Simulation summary

Crystal	Functional	Result
selenium dopant replacing silicon at site 1 of atomic plane 1 (coordinated by 4 Si) at the interface between silicon and amorphous Ti$_{0.33}$Si$_{0.67}$, sample 2	r2SCAN (VASP, unrelaxed)	segregation energy from the bulk -1.26 eV; shift of the electron barrier -0.350 eV
H migration along O-Si⁴⁺-O at the Si(001)/SiO$_2$ interface under +1.0% strain (model A, around site 20, Si-O-Si angles 144° and 132°)	HSE06 (CP2K, on relaxed structures, arrangements: 3)	formation energy relative to the atom in crystalline Si 0.18 eV
silicon atom jump along Si(II)–Si(III)–O at entry 9 (2.30 Å Si–Si bond, 127° Si–O–Si angle) of the model B interface between Si(110) and SiO$_2$	PET-MAD (a learned potential)	formation energy relative to the atom in crystalline Si 4.53 eV
Ge jump along Si(0)–Si(III)–O in Si(110)/SiO$_2$ interface model A (entry 8, d(Si–Si) = 2.34 Å, ∠Si–O–Si = 134°)	r2SCAN (VASP, on a learned potential's structure, spin orbit: False)	energy change in the hop -0.240 eV
C migration along O-Si⁴⁺-O at the Si(001)/SiO$_2$ interface under +4.0% strain (model A, around site 30, Si-O-Si angles 161° and 154°)	DFT-HSE06	formation energy relative to the atom in crystalline Si 3.92 eV
substitutional S on Si site 8, coordinated by 4 Ti and 5 Si, on the film side of the interface between Si and amorphous Ti$_{0.50}$Si$_{0.50}$ (wide sample 4)	DFT-r2SCAN	volume added by the dopant 5.79 Å³; energy left once the dopant is taken out 0.00085 eV; volume change left once the dopant is taken out, in size 0.55 Å³
+3.3%-strained Pt/Ir/Pd(111) surface (one Pt layer) with adsorbed oxygen	the mean of r2SCAN and BEEF-vdW	O adsorption energy at 1/4 ML -1.21 eV; O adsorption energy from 1/4 to 1/2 ML -0.83 eV; energy of swapping the top two layers under oxygen -0.21 eV/atom
SiHF insertion into H$_3$CH$_2$Si-PH$_2$	MP2 (Psi4)	reaction energy -193.15 kJ/mol
phosphorus dopant replacing silicon at site 2 of atomic plane 1 (coordinated by 4 Si) at the interface between silicon and amorphous Ti$_{0.33}$Si$_{0.67}$, sample 2	HSE06 + SOC	segregation energy from the bulk -0.83 eV; shift of the electron barrier -0.235 eV
O/Mo(1 ML)/Ag/Au(111)	RPA (GPAW)	O adsorption energy at 1/4 ML -4.82 eV
(10$\bar{1}$1) grain boundary of ruthenium	DFT-r2SCAN	boundary energy 0.57 J/m²; excess volume 0.0591 Å; specific resistance 0.286 fΩ m²
C for Si in plane 3 (site 2, with 4 Si as neighbours) at a contact of amorphous Ti0.50Si0.50 on Si, sample 26	HSE06 + SOC	segregation energy from the bulk -0.46 eV; shift of the electron barrier 0.307 eV
a Σ11(113) grain boundary in Rh with B in hole 1	r2SCAN (CP2K, on a learned potential's structure, mesh ang: 28, transmission mesh ang: 130)	specific resistance 0.348 fΩ m²
Cu Σ17(410) GB + one Cu vacancy (roomy site)	DFT-r2SCAN	segregation energy per defect 0.0693 eV; boundary energy 1.737 J/m²; excess volume 0.810 Å; specific resistance 0.266 fΩ m²
Σ19(331) boundary in rhodium with fluorine replacing the host atom at the spacious site	DFT-r2SCAN	segregation energy per defect -2.41 eV; boundary energy -1.19 J/m²; excess volume 0.903 Å; specific resistance 0.597 fΩ m²
S for Si in the film (site 1, with 3 Ge and 1 Si as neighbours) at a contact of amorphous Ti0.50(Si,Ge)0.50 on Si0.5Ge0.5, wide sample 1	HSE06 (VASP, unrelaxed)	segregation energy from the bulk -1.99 eV; shift of the electron barrier -0.298 eV
oxygen adsorbed on a single atomic layer of molybdenum on tungsten (110) after a dose of 30 langmuir of O$_2$ at 200 kelvin	kinetic Monte Carlo on the mean of r2SCAN and BEEF-vdW	oxygen coverage 0.98 ML
P-doped Ir Σ27(115) grain boundary (interstitial site 1)	LDA (Quantum ESPRESSO, on a learned potential's structure)	segregation energy per defect -2.78 eV; boundary energy 0.69 J/m²
Σ3(112) grain boundary in Ir with F at interstitial site 1	r2SCAN (CP2K, on a learned potential's structure, mesh ang: 28, transmission mesh ang: 130)	specific resistance 0.764 fΩ m²
Sb for Si in plane 5 (site 8, with 4 Si as neighbours) at a contact of amorphous Ti0.50Si0.50 on Si, wide sample 1	r2SCAN (VASP, unrelaxed)	segregation energy from the bulk -0.22 eV; shift of the electron barrier -0.401 eV
O/Ni(1 ML)/Cu/Co(0001)	the mean of r2SCAN and BEEF-vdW	O adsorption energy at 1/4 ML -2.61 eV; O adsorption energy from 1/4 to 1/2 ML -1.48 eV; energy of swapping the top two layers under oxygen 0.29 eV/atom
second structural variant of the Σ19(116) boundary in molybdenum	PET-MAD (a learned potential)	boundary energy 2.072 J/m²; excess volume 0.0662 Å
Σ11(332) grain boundary in molybdenum with carbon in interstice 3 and host atoms replaced by carbon at the large-volume site and oxygen at the small-volume site	DFT-r2SCAN	segregation energy per defect -0.8 eV; boundary energy 0.3 J/m²; excess volume 1.49 Å; specific resistance 1.663 fΩ m²
Σ3(112) GB in Mo with S segregated to the large-volume substitutional site in a 2-fold supercell	PET-MAD (a learned potential)	segregation energy per defect -0.86 eV; boundary energy 0.0200 J/m²; excess volume 0.541 Å
O-doped Co Σ27(115) grain boundary (interstitial site 1)	DFT-r2SCAN	segregation energy per defect -1.03 eV; boundary energy 0.0400 J/m²; excess volume 0.511 Å; specific resistance 0.901 fΩ m²
second configuration of the Cu Σ5(310) GB with interstitial C at site 2	r2SCAN (our DFT code, on a learned potential's structure, cutoff ev: 600, mesh ang: 56)	segregation energy per defect -0.2 eV
phosphorus migration step along an O-Si⁴⁺-O unit with 150° and 133° Si-O-Si bridges in the amorphous SiO$_2$ network (structure D, around site 128)	HSE06 (CP2K, on a learned potential's structure)	energy change in the hop -2.95 eV
As substituting for Si in atomic layer 1 of the interface between amorphous Ti$_{0.50}$Si$_{0.50}$ and Si (site 2, coordinated by 2 Ti and 2 Si, sample 10)	HSE06 (VASP, unrelaxed)	segregation energy from the bulk -0.87 eV; shift of the electron barrier -0.330 eV
Si²⁺–O–Si³⁺ pathway for sulfur migration across bridge 28 (Si–O–Si = 144°) at the model C Si(110)–SiO$_2$ interface	HSE06 (CP2K, on relaxed structures)	formation energy relative to the atom in crystalline Si 0.26 eV
a (10-15) grain boundary in Ru with C in hole 1	r2SCAN (CP2K, on a learned potential's structure, mesh ang: 28, transmission mesh ang: 130)	specific resistance 0.61 fΩ m²
oxygen adsorbed on a single atomic layer of rhodium on ruthenium (0001) after a dose of 10 langmuir of O$_2$ at 450 kelvin	kinetic Monte Carlo on PET-MAD (a learned potential)	oxygen coverage 0.64 ML
Ru grain boundary on (20$\bar{2}$1) with interstitial hole 3 occupied by O	r2SCAN (our DFT code, on a learned potential's structure, cutoff ev: 520, lead ang: 27, mesh ang: 28, transmission mesh ang: 130)	specific resistance 0.567 fΩ m²